First-principles data

Crystal & Space group & Theory & Result \\
\hline
AgCd5Cl12 & C2/m, No. 12 & r²SCAN+rVV10 shifted to the HSE06 gap & index of refraction at 38° to the a-axis for a wavelength of 589 nm 1.88; index of refraction at 589 nm for light polarized 50° from the c-axis 2.08; refractive index at 589 nm for light polarized along b 2.22 \\
RbClF2 & P63/mmc & r²SCAN shifted to the HSE06 gap & n⊥c (λ = 589 nm) 1.36; nc(589 nm) 1.73 \\
CsBaNbSe4 & P21/m, No. 11 & r²SCAN+rVV10 shifted to the HSE06 gap & index of refraction at 589 nm for light polarized 34° from the c-axis 2.46; refractive index at 589 nm for light polarized along b 2.60; index of refraction at 14° to the a-axis for a wavelength of 589 nm 2.62 \\
Ag2Cu3Cl8 & P-1 & r²SCAN shifted to the HSE06 gap & index of refraction at 589 nm for light polarized 44° from the c-axis 1.87; index of refraction at 40° to the a-axis for a wavelength of 589 nm 2.18; refractive index at 589 nm in a direction 17° from the b axis 2.74 \\
LiCuPa2S5 & Cmc21, No. 36 & r²SCAN shifted to the HSE06 gap & refractive index at 589 nm for light polarized along a 2.77; refractive index at 589 nm for light polarized along b 3.51; nc(589 nm) 3.34 \\
Ba2CeS4 & Pbam, No. 55 & r²SCAN+rVV10 shifted to the HSE06 gap & refractive index at 589 nm for light polarized along a 2.47; refractive index at 589 nm for light polarized along b 2.56; nc(589 nm) 2.62 \\
C7H4S3 & C2/c, No. 15 & r²SCAN+rVV10 shifted to the HSE06 gap & refractive index at 589 nm for light polarized along b 2.40; refractive index at 589 nm nearly normal to the ab plane 2.41; index of refraction at 9° to the a-axis for a wavelength of 589 nm 2.66 \\
K2PmTbSe4 & P2/m, No. 10 & r²SCAN+rVV10 shifted to the HSE06 gap & n(589 nm, E ⊥ ab) 2.32; refractive index at 589 nm for light polarized along b 2.51; refractive index at 589 nm for light polarized along a 2.51 \\
SrCu(CO3)2 & P-1 & r²SCAN shifted to the HSE06 gap & index of refraction at 589 nm for light polarized 42° from the c-axis 1.56; refractive index at 589 nm in a direction 22° from the b axis 1.76; refractive index (589 nm, nearly ⊥ bc plane) 1.82 \\
Y2CoMnO6 & P21/c & r²SCAN+U shifted to the HSE06 gap & index of refraction at 589 nm for light polarized 14° from the c-axis 2.47; index of refraction at 21° to the a-axis for a wavelength of 589 nm 2.49; refractive index at 589 nm for light polarized along b 2.54 \\
NiAs2O6 & P-31m, No. 162 & r²SCAN+U shifted to the HSE06 gap & n⊥c (λ = 589 nm) 1.98; nc(589 nm) 1.92 \\
ZrS2Br12 & R-3m & r²SCAN+rVV10 shifted to the HSE06 gap & n⊥c (λ = 589 nm) 2.67; nc(589 nm) 2.17 \\
HfI2Cl2 & P2/c, No. 13 & r²SCAN+rVV10 shifted to the HSE06 gap & index of refraction at 589 nm for light polarized 34° from the c-axis 2.02; refractive index at 589 nm for light polarized along b 2.28; index of refraction at 43° to the a-axis for a wavelength of 589 nm 2.37 \\
Na3TcN3 & P21/c & r²SCAN shifted to the HSE06 gap & index of refraction at 589 nm for light polarized 35° from the c-axis 2.08; refractive index at 589 nm for light polarized along b 2.42; index of refraction at 40° to the a-axis for a wavelength of 589 nm 2.66 \\
RbRu(HF2)F4 & P1, No. 1 & r²SCAN shifted to the HSE06 gap & refractive index at 589 nm in a direction 33° from the b axis 1.48; index of refraction at 589 nm for light polarized 49° from the c-axis 1.57; index of refraction at 51° to the a-axis for a wavelength of 589 nm 1.60 \\
Lu4Zr3O12 & P-1, No. 2 & r²SCAN shifted to the HSE06 gap & index of refraction at 589 nm for light polarized 43° from the c-axis 2.01; refractive index at 589 nm in a direction 36° from the b axis 2.04; index of refraction at 589 nm for light polarized 50° from the c-axis 2.06 \\